When the transition state of the gas-phase ligand exchange Ru(MeCp)2 + Al(CH3)3 → Ru(MeCp)(CH3) + Al(MeCp)(CH3)2 (step 1 of the 2-step singlet mechanism) is calculated with ωB97X-D3(BJ), the Ru–C distance (bond broken in the reaction) is 2.15 Å, the Mayer bond order of the Ru–C bond broken in the reaction is 1.48, the Al–C distance (bond broken in the reaction) is 2.00 Å, the Mayer bond order of the Al–C bond broken in the reaction is 0.89, the Ru-C bond distance (bond that forms during the reaction) is 2.64 Å and the Mayer bond order for the ruthenium–carbon bond established in the course of the reaction is 0.22. We ran ωB97X-D3(BJ) on the transition state of the gas-phase reaction Ru(C2H5)Cp(CO)2 + SiCl(OSiH3)3 → Ru(C2H5)Cl(CO)2 + Si(OSiH3)3(cyclo[CHCHCHCHCH]) (singlet path; second reactant: a molecular model of a chloride; surface modeled: silica) and found that its Ru···C separation in the bond undergoing cleavage is 2.25 Å, its order of the breaking ruthenium-carbon bond from Mayer analysis is 1.56, its Si···Cl separation in the bond undergoing cleavage is 2.76 Å, its order of the breaking silicon-chlorine bond from Mayer analysis is 0.34, its bond-forming Ru···Cl distance is 3.34 Å and its Mayer bond order of the forming Ru-Cl bond is 0.12.